Simulation summary

Si(100)(2×1) with 0.5 ML NH₂ and 0.5 ML H paired on each dimer, with NH₂ confined to one side of the row, C atom (in C5H2F6O2; bonded to 3 F and C; one of 2 alike) of reacted hexafluoroacetylacetone (enol) (inserted into a surface Si-Si bond), surface coverage 0.85 nm⁻² by HSE06 ΔSCF on r2SCAN+rVV10 geometries (remark: its lab check passed, but had no case like this; other products may be lower; less sure, as electrons probably drifted into a level that the hole pulls down) → core-level C 1s binding energy (from the vacuum level of the adsorbate-free surface, calibrated to one measured line) 297.09 eV